Simulation summary

We ran r2SCAN meta-GGA on a Zn atom (bonded to 4 O at 1.96 to 2.01 Å) in amorphous GaZnO_x (Ga/Zn = 1/1) (defect-free, quenched sample 7) (remark: such values missed their lab check; a learned potential made the glass) and found that its C_Q (e²qQ/h) of ⁶⁷Zn is -7.6 MHz and its asymmetry parameter of the nuclear quadrupole interaction is 0.65.

When a Zn atom (bonded to 4 O; 3.52 Å from the defect) at an O vacancy holding one H (charge +1; as H on metal; the missing O was bonded to 1 Ga and 3 Zn; nearest metals Zn at 1.8 Å, Zn at 1.8 Å, Zn at 2.2 Å, Ga at 2.7 Å and Zn at 3.3 Å) in amorphous indium gallium zinc oxide with an atomic ratio of In:Ga:Zn = 1:1:2 is calculated with LAK on r2SCAN geometries (remark: such values missed their lab check; a learned potential made the glass; the sign means little, as η is near 1), the C_Q (e²qQ/h) of ⁶⁷Zn is -10.7 MHz.

When a Zn atom (bonded to 4 O; 2.69 Å from the defect) at interstitial H (charge -1; as a hydroxyl; nearest metals Zn at 2.4 Å, Zn at 2.7 Å, In at 2.7 Å, In at 2.9 Å and In at 2.9 Å) in amorphous In-Ga-Zn oxide (In:Ga:Zn = 3:1:1) is calculated with r2SCAN meta-GGA (remark: such values missed their lab check; a learned potential made the glass; metals trap two of the electrons, and in HSE06 such forms are almost never as stable as charge +1; includes a lasting rearrangement of the glass), the C_Q (e²qQ/h) of ⁶⁷Zn is -15.1 MHz and the asymmetry parameter of the nuclear quadrupole interaction is 0.17.

When a Zn atom (bonded to 4 O; 3.13 Å from the defect) at interstitial H (charge +1; as a hydroxyl; nearest metals Zn at 2.4 Å, In at 2.5 Å, In at 2.6 Å, In at 2.7 Å and In at 3.0 Å) in amorphous In-Ga-Zn oxide (In:Ga:Zn = 5:1:6) is calculated with LAK on r2SCAN geometries (remark: such values missed their lab check; a learned potential made the glass; the structure isn't a minimum in HSE06), the C_Q (e²qQ/h) of ⁶⁷Zn is 14.1 MHz.

When a Zn atom (bonded to 4 O; 3.60 Å from the defect) at an O vacancy (charge +2; the missing O was bonded to 4 Zn; nearest metals Zn at 2.1 Å, Zn at 2.6 Å, Zn at 2.7 Å, Zn at 2.8 Å and Zn at 3.4 Å) in amorphous GaZnO_x (Ga/Zn = 1/5) is calculated with HSE06 on r2SCAN geometries (remark: such values missed their lab check; a learned potential made the glass), the C_Q (e²qQ/h) of ⁶⁷Zn is 8.6 MHz.

When a Zn atom (with a share of the trapped electrons; neighbours O at 1.96 and 2.02 Å; H at 1.84 Å; nearest metal Ga at 2.46 Å; 1.58 Å from the defect) at an O vacancy holding one H (charge -1; as H on metal; the missing O was bonded to 1 In, 2 Ga and 1 Zn; nearest metals Zn at 1.6 Å, Ga at 2.0 Å, Ga at 2.1 Å, In at 2.5 Å and Ga at 2.9 Å) in amorphous indium gallium zinc oxide with an atomic ratio of In:Ga:Zn = 2:3:1 is calculated with HSE06 on r2SCAN geometries (remark: such values missed their lab check; a learned potential made the glass; it may ionize in a larger cell; metals trap two of the electrons, and in HSE06 such forms are almost never as stable as charge +1), the C_Q (e²qQ/h) of ⁶⁷Zn is 21.6 MHz and the asymmetry parameter of the nuclear quadrupole interaction is 0.68.

We ran HSE06 on r2SCAN geometries on a Zn atom (bonded to 5 O at 2.01 to 2.30 Å) in amorphous In-Zn oxide (In:Zn = 1:3) (defect-free, quenched sample 6) (remark: such values missed their lab check; a learned potential made the glass) and found that its C_Q (e²qQ/h) of ⁶⁷Zn is -14.7 MHz.

When a Zn atom (bonded to 4 O and 1 H; to 5 O without the defect; 1.92 Å from the defect) at an O vacancy holding two H (charge +2; as one H on metal and a hydroxyl; the missing O was bonded to 2 Ga and 1 Zn; nearest metals Ga at 1.7 Å, Zn at 2.0 Å, Ga at 2.5 Å, Zn at 2.9 Å and Ga at 3.1 Å) in amorphous GaZnO_x (Ga/Zn = 2/1) is calculated with HSE06 on r2SCAN geometries (remark: such values missed their lab check; a learned potential made the glass; includes a lasting rearrangement of the glass), the C_Q (e²qQ/h) of ⁶⁷Zn is 22.8 MHz.

We ran HSE06 on r2SCAN geometries on a Zn atom (bonded to 5 O; 3.60 Å from the defect) at interstitial H (charge -1; as H on metal; nearest metals Zn at 1.6 Å, Ga at 2.2 Å, Ga at 2.6 Å, Ga at 3.0 Å and Zn at 3.1 Å) in amorphous In-Ga-Zn oxide (In:Ga:Zn = 1:1:4) (remark: such values missed their lab check; a learned potential made the glass; usually not the lowest form at this charge; includes a lasting rearrangement of the glass) and found that its C_Q (e²qQ/h) of ⁶⁷Zn is 18.2 MHz.

When a Zn atom (bonded to 4 O; 2.34 Å from the defect) at an O vacancy (charge +2; the missing O was bonded to 1 In and 3 Zn; nearest metals Zn at 1.9 Å, Zn at 2.3 Å, Zn at 2.4 Å, In at 2.5 Å and In at 3.3 Å) in amorphous In-Zn oxide (In:Zn = 2:1) is calculated with r2SCAN meta-GGA (remark: such values missed their lab check; a learned potential made the glass), the C_Q (e²qQ/h) of ⁶⁷Zn is 22.4 MHz and the asymmetry parameter of the nuclear quadrupole interaction is 0.60.

When a Zn atom (bonded to 4 O; 2.63 Å from the defect) at interstitial H (charge -1; as a hydroxyl; nearest metals Zn at 2.2 Å, Zn at 2.2 Å, Zn at 2.6 Å, In at 2.7 Å and In at 2.9 Å) in amorphous In-Zn oxide (In:Zn = 1:2) is calculated with r2SCAN meta-GGA (remark: such values missed their lab check; a learned potential made the glass; it may ionize in a larger cell; metals trap two of the electrons, and in HSE06 such forms are almost never as stable as charge +1), the C_Q (e²qQ/h) of ⁶⁷Zn is -20.0 MHz and the asymmetry parameter of the nuclear quadrupole interaction is 0.89.

We ran HSE06 on r2SCAN geometries on a Zn atom (bonded to 4 O; 3.63 Å from the defect) at an O vacancy with one H 4.0 Å away (charge -1; as H on metal; the missing O was bonded to 1 In, 1 Ga and 1 Zn; the metals nearest to the vacant site are Ga at 1.4 Å, In at 1.7 Å, Zn at 2.2 Å, Zn at 3.3 Å and In at 3.5 Å) in InGaZnO₄ (amorphous) (remark: such values missed their lab check; a learned potential made the glass; metals trap two of the electrons, and in HSE06 such forms are almost never as stable as charge +1) and found that its C_Q (e²qQ/h) of ⁶⁷Zn is -23.7 MHz.